Relaxed structures from a DFT study of CH3CH2OH adsorbed on Ir(111) precovered with 2.9 CH2CHCH2 per nm²

They can include metastable forms and reference structures, such as a clean host or a free molecule. Learned potentials proposed many of the starting structures, and made any amorphous part.

A slab (C11H21Ir96O), relaxed in rev-vdW-DF2 with the first 64 atoms held:
129
Lattice="10.9144 0 0 -5.4572 9.4522 0 0 0 30" pbc="T T F"
Ir 1.364 0.788 6
Ir 4.093 0.788 6
Ir 6.822 0.788 6
Ir 9.55 0.788 6
Ir 0 3.151 6
Ir 2.729 3.151 6
Ir 5.457 3.151 6
Ir 8.186 3.151 6
Ir -1.364 5.514 6
Ir 1.364 5.514 6
Ir 4.093 5.514 6
Ir 6.822 5.514 6
Ir -2.729 7.877 6
Ir 0 7.877 6
Ir 2.729 7.877 6
Ir 5.457 7.877 6
Ir 0 0 8.228
Ir 2.729 0 8.228
Ir 5.457 0 8.228
Ir 8.186 0 8.228
Ir -1.364 2.363 8.228
Ir 1.364 2.363 8.228
Ir 4.093 2.363 8.228
Ir 6.822 2.363 8.228
Ir -2.729 4.726 8.228
Ir 0 4.726 8.228
Ir 2.729 4.726 8.228
Ir 5.457 4.726 8.228
Ir -4.093 7.089 8.228
Ir -1.364 7.089 8.228
Ir 1.364 7.089 8.228
Ir 4.093 7.089 8.228
Ir 0 1.575 10.456
Ir 2.729 1.575 10.456
Ir 5.457 1.575 10.456
Ir 8.186 1.575 10.456
Ir -1.364 3.938 10.456
Ir 1.364 3.938 10.456
Ir 4.093 3.938 10.456
Ir 6.822 3.938 10.456
Ir -2.729 6.301 10.456
Ir 0 6.301 10.456
Ir 2.729 6.301 10.456
Ir 5.457 6.301 10.456
Ir -4.093 8.665 10.456
Ir -1.364 8.665 10.456
Ir 1.364 8.665 10.456
Ir 4.093 8.665 10.456
Ir 1.364 0.788 12.684
Ir 4.093 0.788 12.684
Ir 6.822 0.788 12.684
Ir 9.55 0.788 12.684
Ir 0 3.151 12.684
Ir 2.729 3.151 12.684
Ir 5.457 3.151 12.684
Ir 8.186 3.151 12.684
Ir -1.364 5.514 12.684
Ir 1.364 5.514 12.684
Ir 4.093 5.514 12.684
Ir 6.822 5.514 12.684
Ir -2.729 7.877 12.684
Ir 0 7.877 12.684
Ir 2.729 7.877 12.684
Ir 5.457 7.877 12.684
Ir 0.017 0.001 14.911
Ir 2.731 0.002 14.914
Ir 5.465 0.006 14.893
Ir 8.211 0.009 14.894
Ir -1.349 2.362 14.926
Ir 1.369 2.35 14.908
Ir 4.101 2.353 14.93
Ir 6.833 2.36 14.902
Ir -2.721 4.729 14.905
Ir -0.008 4.72 14.924
Ir 2.732 4.702 14.893
Ir 5.458 4.715 14.91
Ir -4.09 7.087 14.926
Ir -1.368 7.088 14.91
Ir 1.366 7.078 14.922
Ir 4.111 7.082 14.893
Ir 1.357 3.943 17.049
Ir 6.835 3.929 17.019
Ir 4.104 8.617 17.045
Ir -1.316 8.69 17.043
Ir 0.012 1.53 17.148
Ir 0.02 6.329 17.121
Ir 2.747 6.281 17.065
Ir -4.051 8.67 17.149
Ir 1.396 8.669 17.064
Ir 2.707 1.588 17.152
Ir 5.511 1.566 17.168
Ir 8.213 1.571 17.174
Ir 4.091 3.921 17.183
Ir -1.379 3.954 17.178
Ir -2.74 6.308 17.16
Ir 5.443 6.263 17.173
C -0.623 1.277 19.169
C 8.973 1.976 19.164
C 2.853 2.22 19.185
C 5.328 2.156 19.204
C 4.11 3.022 19.171
C -1.772 3.465 19.22
C 6.07 6.128 19.204
C -3.481 6.737 19.164
C -3.522 8.226 19.171
H 10.204 0.212 19.44
O -0.069 6.263 19.432
H 6.229 2.682 19.549
H 1.973 2.809 19.487
H -0.337 5.319 19.459
H -2.555 8.672 19.451
H 8.253 3.997 19.588
H 6.066 5.085 19.553
H 2.007 6.101 19.659
H 1.351 8.518 19.683
H 5.197 1.225 19.782
H 2.908 1.296 19.787
H 8.195 1.55 19.822
H 0.152 1.755 19.796
H 4.127 3.916 19.82
H -2.712 6.275 19.808
H 5.333 6.715 19.779
H -4.329 8.664 19.786
H -0.906 3.723 19.866
C 1.13 6.447 20.242
C 1.25 7.907 20.6
H 1.023 5.814 21.139
H 2.15 8.069 21.213
H 0.369 8.255 21.159

A slab (C11H21Ir96O), relaxed in rev-vdW-DF2 with the first 64 atoms held:
129
Lattice="10.9144 0 0 -5.4572 9.4522 0 0 0 30" pbc="T T F"
Ir 1.364 0.788 6
Ir 4.093 0.788 6
Ir 6.822 0.788 6
Ir 9.55 0.788 6
Ir 0 3.151 6
Ir 2.729 3.151 6
Ir 5.457 3.151 6
Ir 8.186 3.151 6
Ir -1.364 5.514 6
Ir 1.364 5.514 6
Ir 4.093 5.514 6
Ir 6.822 5.514 6
Ir -2.729 7.877 6
Ir 0 7.877 6
Ir 2.729 7.877 6
Ir 5.457 7.877 6
Ir 0 0 8.228
Ir 2.729 0 8.228
Ir 5.457 0 8.228
Ir 8.186 0 8.228
Ir -1.364 2.363 8.228
Ir 1.364 2.363 8.228
Ir 4.093 2.363 8.228
Ir 6.822 2.363 8.228
Ir -2.729 4.726 8.228
Ir 0 4.726 8.228
Ir 2.729 4.726 8.228
Ir 5.457 4.726 8.228
Ir -4.093 7.089 8.228
Ir -1.364 7.089 8.228
Ir 1.364 7.089 8.228
Ir 4.093 7.089 8.228
Ir 0 1.575 10.456
Ir 2.729 1.575 10.456
Ir 5.457 1.575 10.456
Ir 8.186 1.575 10.456
Ir -1.364 3.938 10.456
Ir 1.364 3.938 10.456
Ir 4.093 3.938 10.456
Ir 6.822 3.938 10.456
Ir -2.729 6.301 10.456
Ir 0 6.301 10.456
Ir 2.729 6.301 10.456
Ir 5.457 6.301 10.456
Ir -4.093 8.665 10.456
Ir -1.364 8.665 10.456
Ir 1.364 8.665 10.456
Ir 4.093 8.665 10.456
Ir 1.364 0.788 12.684
Ir 4.093 0.788 12.684
Ir 6.822 0.788 12.684
Ir 9.55 0.788 12.684
Ir 0 3.151 12.684
Ir 2.729 3.151 12.684
Ir 5.457 3.151 12.684
Ir 8.186 3.151 12.684
Ir -1.364 5.514 12.684
Ir 1.364 5.514 12.684
Ir 4.093 5.514 12.684
Ir 6.822 5.514 12.684
Ir -2.729 7.877 12.684
Ir 0 7.877 12.684
Ir 2.729 7.877 12.684
Ir 5.457 7.877 12.684
Ir -1.36 2.363 14.916
Ir 1.379 2.359 14.892
Ir 4.093 2.358 14.928
Ir 6.807 2.356 14.882
Ir -2.712 4.728 14.918
Ir 0.017 4.732 14.917
Ir 2.746 4.728 14.909
Ir 5.462 4.727 14.91
Ir -4.082 7.082 14.928
Ir -1.356 7.079 14.91
Ir 1.374 7.083 14.928
Ir 4.1 7.071 14.909
Ir -2.727 9.444 14.918
Ir -0.007 9.445 14.909
Ir 2.717 9.43 14.896
Ir 5.461 9.426 14.89
Ir 1.396 3.886 17.042
Ir 6.852 3.895 17.028
Ir -1.387 8.627 17.037
Ir 4.06 8.668 17.042
Ir -0.002 1.557 17.052
Ir 8.178 1.558 17.059
Ir -1.333 3.901 17.131
Ir 2.713 1.537 17.167
Ir 5.451 1.576 17.177
Ir 4.132 3.948 17.161
Ir -2.709 6.258 17.171
Ir 0.028 6.305 17.169
Ir 2.75 6.26 17.153
Ir 5.48 6.304 17.165
Ir -4.134 8.681 17.153
Ir 1.339 8.691 17.169
C 3.354 1.346 19.191
C 4.692 2.008 19.171
C 4.582 3.496 19.195
C -3.356 6.123 19.198
C 2.132 6.067 19.185
C 0.808 6.75 19.169
C 6.202 6.761 19.162
C 0.933 8.236 19.209
C -4.622 8.252 19.184
O -1.085 3.942 19.436
H 3.399 0.29 19.496
H 5.507 3.992 19.524
H 2.059 5.01 19.483
H 7.47 5.072 19.53
H 5.351 8.736 19.489
H 0.024 8.742 19.561
H 8.082 1.827 19.688
H -0.343 2.063 19.669
H 5.467 1.564 19.822
H 2.594 1.874 19.794
H 3.729 3.873 19.785
H -1.824 4.496 19.759
H 0.024 6.302 19.806
H 5.435 6.309 19.816
H 2.906 6.579 19.785
H -2.622 6.67 19.82
H -3.788 8.646 19.791
H 1.811 8.596 19.773
C -0.965 2.754 20.265
C 8.612 2.136 20.607
H 8.762 1.244 21.235
H 7.971 2.839 21.164
H -0.401 3.044 21.168

A slab (C11H21Ir96O), relaxed in rev-vdW-DF2 with the first 64 atoms held:
129
Lattice="10.9144 0 0 -5.4572 9.4522 0 0 0 30" pbc="T T F"
Ir 1.364 0.788 6
Ir 4.093 0.788 6
Ir 6.822 0.788 6
Ir 9.55 0.788 6
Ir 0 3.151 6
Ir 2.729 3.151 6
Ir 5.457 3.151 6
Ir 8.186 3.151 6
Ir -1.364 5.514 6
Ir 1.364 5.514 6
Ir 4.093 5.514 6
Ir 6.822 5.514 6
Ir -2.729 7.877 6
Ir 0 7.877 6
Ir 2.729 7.877 6
Ir 5.457 7.877 6
Ir 0 0 8.228
Ir 2.729 0 8.228
Ir 5.457 0 8.228
Ir 8.186 0 8.228
Ir -1.364 2.363 8.228
Ir 1.364 2.363 8.228
Ir 4.093 2.363 8.228
Ir 6.822 2.363 8.228
Ir -2.729 4.726 8.228
Ir 0 4.726 8.228
Ir 2.729 4.726 8.228
Ir 5.457 4.726 8.228
Ir -4.093 7.089 8.228
Ir -1.364 7.089 8.228
Ir 1.364 7.089 8.228
Ir 4.093 7.089 8.228
Ir 0 1.575 10.456
Ir 2.729 1.575 10.456
Ir 5.457 1.575 10.456
Ir 8.186 1.575 10.456
Ir -1.364 3.938 10.456
Ir 1.364 3.938 10.456
Ir 4.093 3.938 10.456
Ir 6.822 3.938 10.456
Ir -2.729 6.301 10.456
Ir 0 6.301 10.456
Ir 2.729 6.301 10.456
Ir 5.457 6.301 10.456
Ir -4.093 8.665 10.456
Ir -1.364 8.665 10.456
Ir 1.364 8.665 10.456
Ir 4.093 8.665 10.456
Ir 1.364 0.788 12.684
Ir 4.093 0.788 12.684
Ir 6.822 0.788 12.684
Ir 9.55 0.788 12.684
Ir 0 3.151 12.684
Ir 2.729 3.151 12.684
Ir 5.457 3.151 12.684
Ir 8.186 3.151 12.684
Ir -1.364 5.514 12.684
Ir 1.364 5.514 12.684
Ir 4.093 5.514 12.684
Ir 6.822 5.514 12.684
Ir -2.729 7.877 12.684
Ir 0 7.877 12.684
Ir 2.729 7.877 12.684
Ir 5.457 7.877 12.684
Ir 0.015 0.002 14.907
Ir 5.458 0.019 14.886
Ir 8.195 0.02 14.895
Ir 1.371 2.339 14.919
Ir 9.555 2.348 14.93
Ir 4.097 2.363 14.93
Ir 6.831 2.356 14.941
Ir -2.726 4.723 14.891
Ir 0.016 4.717 14.895
Ir 2.745 4.71 14.893
Ir 5.462 4.718 14.919
Ir -4.086 7.084 14.921
Ir -1.361 7.084 14.911
Ir 1.372 7.091 14.91
Ir 4.117 7.095 14.895
Ir -2.731 9.447 14.909
Ir 6.866 3.974 17.047
Ir 4.07 8.649 17.031
Ir -1.321 8.663 17.03
Ir 2.722 1.538 17.148
Ir 1.392 3.937 17.054
Ir -1.337 3.972 17.051
Ir 0.044 6.311 17.113
Ir 2.74 6.299 17.053
Ir 1.367 8.678 17.059
Ir 0.023 1.589 17.157
Ir 5.432 1.569 17.192
Ir 4.114 3.966 17.164
Ir -2.674 6.295 17.157
Ir 5.431 6.314 17.154
Ir -4.08 8.63 17.167
Ir 8.179 1.596 17.29
C 3.243 1.442 19.203
C 4.615 2.023 19.18
C 4.606 3.512 19.191
C -2.831 6.909 19.188
C 5.609 6.898 19.195
C -4.071 7.739 19.162
C 9.244 1.078 19.298
C -0.29 1.573 19.26
H 0.301 5.028 19.303
C 8.094 1.906 19.424
H 9.11 0.005 19.489
H 5.576 3.944 19.48
O 0.152 5.976 19.528
H 4.714 7.438 19.539
H -1.931 7.458 19.498
H 3.214 0.409 19.575
H 2.207 6.363 19.622
H 0.433 0.894 19.725
H 2.507 2.064 19.74
H -0.186 2.594 19.654
H 8.247 2.959 19.685
H 0.954 8.516 19.714
H 7.193 1.46 19.843
H 3.8 3.963 19.798
H -2.914 5.98 19.779
H 5.721 5.967 19.776
H -4.066 8.626 19.821
H 5.339 1.53 19.852
C 1.304 6.463 20.262
C 1.061 7.907 20.631
H 1.434 5.828 21.155
H 0.143 8.015 21.229
H 1.91 8.296 21.213

A slab (C11H21Ir96O), relaxed in rev-vdW-DF2 with the first 64 atoms held:
129
Lattice="10.9144 0 0 -5.4572 9.4522 0 0 0 30" pbc="T T F"
Ir 1.364 0.788 6
Ir 4.093 0.788 6
Ir 6.822 0.788 6
Ir 9.55 0.788 6
Ir 0 3.151 6
Ir 2.729 3.151 6
Ir 5.457 3.151 6
Ir 8.186 3.151 6
Ir -1.364 5.514 6
Ir 1.364 5.514 6
Ir 4.093 5.514 6
Ir 6.822 5.514 6
Ir -2.729 7.877 6
Ir 0 7.877 6
Ir 2.729 7.877 6
Ir 5.457 7.877 6
Ir 0 0 8.228
Ir 2.729 0 8.228
Ir 5.457 0 8.228
Ir 8.186 0 8.228
Ir -1.364 2.363 8.228
Ir 1.364 2.363 8.228
Ir 4.093 2.363 8.228
Ir 6.822 2.363 8.228
Ir -2.729 4.726 8.228
Ir 0 4.726 8.228
Ir 2.729 4.726 8.228
Ir 5.457 4.726 8.228
Ir -4.093 7.089 8.228
Ir -1.364 7.089 8.228
Ir 1.364 7.089 8.228
Ir 4.093 7.089 8.228
Ir 0 1.575 10.456
Ir 2.729 1.575 10.456
Ir 5.457 1.575 10.456
Ir 8.186 1.575 10.456
Ir -1.364 3.938 10.456
Ir 1.364 3.938 10.456
Ir 4.093 3.938 10.456
Ir 6.822 3.938 10.456
Ir -2.729 6.301 10.456
Ir 0 6.301 10.456
Ir 2.729 6.301 10.456
Ir 5.457 6.301 10.456
Ir -4.093 8.665 10.456
Ir -1.364 8.665 10.456
Ir 1.364 8.665 10.456
Ir 4.093 8.665 10.456
Ir 1.364 0.788 12.684
Ir 4.093 0.788 12.684
Ir 6.822 0.788 12.684
Ir 9.55 0.788 12.684
Ir 0 3.151 12.684
Ir 2.729 3.151 12.684
Ir 5.457 3.151 12.684
Ir 8.186 3.151 12.684
Ir -1.364 5.514 12.684
Ir 1.364 5.514 12.684
Ir 4.093 5.514 12.684
Ir 6.822 5.514 12.684
Ir -2.729 7.877 12.684
Ir 0 7.877 12.684
Ir 2.729 7.877 12.684
Ir 5.457 7.877 12.684
Ir 5.452 0.015 14.91
Ir 1.365 2.348 14.901
Ir 9.553 2.345 14.894
Ir 4.11 2.363 14.921
Ir 6.812 2.363 14.921
Ir -0.003 4.72 14.891
Ir 2.749 4.718 14.904
Ir 5.457 4.714 14.919
Ir 8.173 4.713 14.9
Ir -1.362 7.109 14.911
Ir 1.375 7.095 14.879
Ir 4.114 7.098 14.936
Ir 6.815 7.076 14.891
Ir -2.713 9.444 14.921
Ir 2.743 9.447 14.92
Ir 5.454 9.448 14.913
Ir -2.707 6.295 17.042
Ir 2.687 6.301 17.046
Ir -4.07 8.632 17.05
Ir 1.381 8.638 17.045
Ir 2.711 1.586 17.052
Ir 8.184 1.587 17.051
Ir -1.345 3.938 17.061
Ir 1.351 3.934 17.068
Ir 0.013 6.278 17.061
Ir 0.002 1.583 17.159
Ir 5.454 1.575 17.15
Ir 6.88 3.934 17.172
Ir 4.043 3.954 17.156
Ir 5.487 6.262 17.166
Ir -1.363 8.643 17.301
Ir 4.091 8.65 17.297
C 5.292 1.167 19.243
C 6.69 4.529 19.213
C 4.209 4.611 19.184
C 5.478 5.397 19.167
C -0.178 1.231 19.259
H -0.827 5.162 19.308
C -0.445 9.171 19.28
C 4.996 9.236 19.293
C -1.743 8.604 19.435
C 3.695 8.668 19.423
H 3.332 5.204 19.478
H 0.412 8.512 19.477
H 5.852 8.578 19.494
H 7.595 5.04 19.567
H 6.247 1.434 19.716
H 0.781 1.495 19.725
H 4.466 1.764 19.653
H -0.992 1.855 19.653
H -2.566 9.27 19.712
H 2.868 9.334 19.688
H 6.552 3.593 19.778
H 4.254 3.697 19.799
H 5.507 6.294 19.814
H -1.826 7.581 19.813
H 3.602 7.651 19.814
H 0.981 4.088 20.03
H 1.335 6.547 20.169
O -0.909 4.944 20.268
C 0.405 4.688 20.767
C 1.152 5.973 21.093
H 2.125 5.755 21.562
H 0.276 4.071 21.671
H 0.563 6.597 21.782

A slab (C9H15Ir96), relaxed in rev-vdW-DF2 with the first 64 atoms held:
120
Lattice="10.9144 0 0 -5.4572 9.4522 0 0 0 30" pbc="T T F"
Ir 1.364 0.788 6
Ir 4.093 0.788 6
Ir 6.822 0.788 6
Ir 9.55 0.788 6
Ir 0 3.151 6
Ir 2.729 3.151 6
Ir 5.457 3.151 6
Ir 8.186 3.151 6
Ir -1.364 5.514 6
Ir 1.364 5.514 6
Ir 4.093 5.514 6
Ir 6.822 5.514 6
Ir -2.729 7.877 6
Ir 0 7.877 6
Ir 2.729 7.877 6
Ir 5.457 7.877 6
Ir 0 0 8.228
Ir 2.729 0 8.228
Ir 5.457 0 8.228
Ir 8.186 0 8.228
Ir -1.364 2.363 8.228
Ir 1.364 2.363 8.228
Ir 4.093 2.363 8.228
Ir 6.822 2.363 8.228
Ir -2.729 4.726 8.228
Ir 0 4.726 8.228
Ir 2.729 4.726 8.228
Ir 5.457 4.726 8.228
Ir -4.093 7.089 8.228
Ir -1.364 7.089 8.228
Ir 1.364 7.089 8.228
Ir 4.093 7.089 8.228
Ir 0 1.575 10.456
Ir 2.729 1.575 10.456
Ir 5.457 1.575 10.456
Ir 8.186 1.575 10.456
Ir -1.364 3.938 10.456
Ir 1.364 3.938 10.456
Ir 4.093 3.938 10.456
Ir 6.822 3.938 10.456
Ir -2.729 6.301 10.456
Ir 0 6.301 10.456
Ir 2.729 6.301 10.456
Ir 5.457 6.301 10.456
Ir -4.093 8.665 10.456
Ir -1.364 8.665 10.456
Ir 1.364 8.665 10.456
Ir 4.093 8.665 10.456
Ir 1.364 0.788 12.684
Ir 4.093 0.788 12.684
Ir 6.822 0.788 12.684
Ir 9.55 0.788 12.684
Ir 0 3.151 12.684
Ir 2.729 3.151 12.684
Ir 5.457 3.151 12.684
Ir 8.186 3.151 12.684
Ir -1.364 5.514 12.684
Ir 1.364 5.514 12.684
Ir 4.093 5.514 12.684
Ir 6.822 5.514 12.684
Ir -2.729 7.877 12.684
Ir 0 7.877 12.684
Ir 2.729 7.877 12.684
Ir 5.457 7.877 12.684
Ir 5.452 0.015 14.911
Ir 1.365 2.348 14.9
Ir 9.553 2.346 14.895
Ir 4.11 2.364 14.922
Ir 6.812 2.364 14.921
Ir -0.002 4.72 14.889
Ir 2.749 4.718 14.904
Ir 5.457 4.714 14.92
Ir 8.174 4.713 14.9
Ir -1.362 7.11 14.912
Ir 1.373 7.095 14.881
Ir 4.114 7.097 14.936
Ir 6.815 7.076 14.891
Ir -2.714 9.445 14.919
Ir 2.744 9.448 14.919
Ir 5.454 9.448 14.913
Ir -2.704 6.294 17.041
Ir 2.685 6.3 17.046
Ir -4.071 8.632 17.048
Ir 1.382 8.638 17.044
Ir 2.711 1.588 17.051
Ir 8.184 1.587 17.051
Ir -1.343 3.942 17.062
Ir 1.348 3.935 17.066
Ir 0.012 6.276 17.061
Ir 0.002 1.583 17.159
Ir 5.455 1.575 17.151
Ir 6.88 3.935 17.173
Ir 4.042 3.954 17.158
Ir 5.487 6.261 17.166
Ir -1.365 8.645 17.299
Ir 4.091 8.649 17.296
C 5.306 1.159 19.243
C 6.69 4.532 19.21
C 4.208 4.612 19.186
C 5.476 5.403 19.166
C -0.181 1.222 19.256
C -0.454 9.166 19.28
C 4.992 9.227 19.289
C -1.768 8.632 19.425
C 3.689 8.663 19.42
H 7.595 5.059 19.546
H 3.327 5.199 19.488
H 0.387 8.489 19.485
H 5.847 8.567 19.494
H -1.002 1.838 19.649
H 6.267 1.411 19.711
H 0.773 1.492 19.728
H 4.493 1.768 19.66
H -2.577 9.318 19.696
H 2.865 9.332 19.683
H 6.558 3.605 19.79
H 4.26 3.697 19.799
H 5.504 6.295 19.819
H -1.884 7.612 19.801
H 3.589 7.647 19.809
